{"compound": "NH₃-assisted H₂O₂ oxidation of the Si–H bond in Si(SiH₃)₂F-H in water (Si cluster model)", "system": "3 further explicit waters, etchant at 1 mol/L, its parts already together, multistep oxidation", "method": "ωB97M-V/C-PCM//B3LYP-D4", "remark": "this method missed its lab check; the change with temperature is unreliable; probably too high, as this functional overestimates saddles with a long O-O bond", "log10 of the Eyring rate per bond in s⁻¹ (80 °C, 1 mol/L of preassociated etchant)": 1.0}
{"compound": "aqueous Si–N hydrolysis of the Si(OH)₃-NHSiH₃ cluster model of SiN_x with water as the attacking species", "system": "4 further explicit waters, in pure water, associative path", "method": "LC-ωPBE-D3(BJ)/SMD//B3LYP-D4", "remark": "this method missed its lab check; the change with temperature is unreliable; ωB97M-V's Si-N barriers are far below those from measured etch rates", "log10 of the Eyring rate per bond in s⁻¹ (80 °C, in pure water)": -1.4, "log10 of the Eyring rate per bond in s⁻¹ (160 °C, in pure water)": -0.8}
{"compound": "aqueous cleavage of the Hf-O bond of Hf(OH)3-OZr(OH)3 (a cluster model of doped or mixed HfO2) by F⁻", "system": "3 further explicit waters, etchant at 1 mol/L, a path on which the metal first binds the new group", "method": "LC-ωPBE-D3(BJ)/SMD//B3LYP-D4", "remark": "this method missed its lab check; the metal has fewer neighbors than in many solids, so may react far more easily than its film; the metal may hold too few waters; ωB97M-V's barriers on metals are below measured ones; forms with a further bridge, which can be much lower, were left out", "log10 of the Eyring rate per bond in s⁻¹ (25 °C, 1 mol/L of etchant)": 2.7}
{"compound": "the aqueous cleavage of the Si-Si bond of SiH2(OH)-SiH3 (a cluster model of silicon) by water (helped by H3PO4)", "system": "3 further explicit waters, etchant at 1 mol/L, direct path with no adduct", "method": "LC-ωPBE-D3(BJ)/SMD//B3LYP-D4", "remark": "this method missed its lab check; the change with temperature is unreliable", "log10 of the Eyring rate per bond in s⁻¹ (80 °C, 1 mol/L of etchant)": -7.8, "log10 of the Eyring rate per bond in s⁻¹ (160 °C, 1 mol/L of etchant)": -5.8}
{"compound": "aqueous-phase hydrolysis of the Ge-O linkage by water in the Ge(OGeH₃)₂(OH)-OGeH₃ cluster representing GeO₂", "system": "3 further explicit waters, in pure water, associative path", "method": "LC-ωPBE-D3(BJ)/SMD//B3LYP-D4", "remark": "this method missed its lab check; the change with temperature is unreliable", "log10 of the Eyring rate per bond in s⁻¹ (80 °C, in pure water)": 1.1, "log10 of the Eyring rate per bond in s⁻¹ (160 °C, in pure water)": 1.4}
{"compound": "Si–C scission in SiF₃–CH=CH₂ by aqueous OH⁻ (low-k film cluster model, as made or after plasma exposure)", "system": "3 further explicit waters, etchant at 1 mol/L, associative path", "method": "ωB97M-V/C-PCM//B3LYP-D4", "remark": "this method missed its lab check; the change with temperature is unreliable", "log10 of the Eyring rate per bond in s⁻¹ (80 °C, 1 mol/L of etchant)": -5.7}
{"compound": "F⁻-induced scission of the Si-Cl bond of the halogen-etched Si model cluster Si(SiH₃)₃-Cl in water", "system": "2 further explicit waters, etchant at 1 mol/L, associative path", "method": "r2SCAN-D4/SMD//B3LYP-D4", "remark": "this method missed its lab check; the change with temperature is unreliable; rough, as its top isn't a saddle", "log10 of the Eyring rate per bond in s⁻¹ (80 °C, 1 mol/L of etchant)": 7.4}
{"compound": "Sn silicate Si-O scission by F⁻(aq) (cluster model SiF₃-OSn(OH)₃)", "system": "3 further explicit waters, etchant at 1 mol/L, associative path", "method": "LC-ωPBE-D3(BJ)/SMD//B3LYP-D4", "remark": "this method missed its lab check; the change with temperature is unreliable; the metal has fewer neighbors than in many solids, so may react far more easily than its film; the metal may hold too few waters; forms with a further bridge, which can be much lower, were left out", "log10 of the Eyring rate per bond in s⁻¹ (80 °C, 1 mol/L of etchant)": 7.6}
{"compound": "oxidation of the Si–Ge bond in SiH(GeH₃)₂-GeH₃ (a cluster model of SiGe) by aqueous H₂O₂ in the presence of F⁻", "system": "3 further explicit waters, etchant at 1 mol/L, its parts already together, multistep oxidation", "method": "LC-ωPBE-D3(BJ)/SMD//B3LYP-D4", "remark": "this method missed its lab check; the change with temperature is unreliable; ωB97M-V's barriers for Ge and SiGe are far above those from measured etch rates", "log10 of the Eyring rate per bond in s⁻¹ (80 °C, 1 mol/L of preassociated etchant)": -8.9}
{"compound": "aqueous-phase scission of the tantalum–oxygen bond in TaO(OH)₂-OTaO(OH)₂ (a molecular model for Ta₂O₅) by H₃PO₄", "system": "4 further explicit waters, etchant at 1 mol/L, a path on which the metal first binds the new group", "method": "LC-ωPBE-D3(BJ)/SMD//B3LYP-D4", "remark": "this method missed its lab check; the change with temperature is unreliable; the metal has fewer neighbors than in many solids, so may react far more easily than its film; the metal may hold too few waters; ωB97M-V's barriers on metals are below measured ones; forms with a further bridge, which can be much lower, were left out", "log10 of the Eyring rate per bond in s⁻¹ (80 °C, 1 mol/L of etchant)": 3.4, "log10 of the Eyring rate per bond in s⁻¹ (160 °C, 1 mol/L of etchant)": 5.0}
{"compound": "cleavage of the Si–N bond of the silicon nitride cluster model SiF₃-N(SiH₃)₂ by HF in aqueous solution", "system": "no further explicit waters, etchant at 1 mol/L, associative path", "method": "ωB97M-V/C-PCM//B3LYP-D4", "remark": "this method missed its lab check; the change with temperature is unreliable; ωB97M-V's Si-N barriers are far below those from measured etch rates", "log10 of the Eyring rate per bond in s⁻¹ (80 °C, 1 mol/L of etchant)": -2.8}
{"compound": "H₃PO₄-assisted hydrolysis of the Si–Ge bond in the SiGe cluster model SiH₂(OH)-GeH₃ in aqueous solution", "system": "3 further explicit waters, etchant at 1 mol/L, direct path with no adduct", "method": "ωB97M-V/C-PCM//B3LYP-D4", "remark": "this method missed its lab check; the change with temperature is unreliable; ωB97M-V's barriers for Ge and SiGe are far above those from measured etch rates", "log10 of the Eyring rate per bond in s⁻¹ (80 °C, 1 mol/L of etchant)": -4.4, "log10 of the Eyring rate per bond in s⁻¹ (160 °C, 1 mol/L of etchant)": -2.9}